{"compound": "initially bare Cu(111), then modified (added N: 9.1 per nm²)", "system": "recoil ejection of N from the surface, kick along the outward normal to the N atom, which has 3 N-Cu bonds to the surface and is outermost, 0.66 nm² cell at 0 K", "method": "r2SCAN molecular dynamics", "remark": "not checked against measurements", "outward kinetic energy left to the N once it has escaped (estimated after a recoil of 5.748 eV) [eV]": 0.13, "outward kinetic energy left to the N once it has escaped (estimated after a recoil of 7.903 eV) [eV]": 2.37}